Calculated properties

- thallous iodate (space group R3m, no. 160): r²SCAN ρ_calc 6.79 g cm⁻³, energy relative to competing phases -8 meV/atom, energy of cohesion 2.93 eV per atom [observed: density = 6.8 g/cm³ (trigonal)]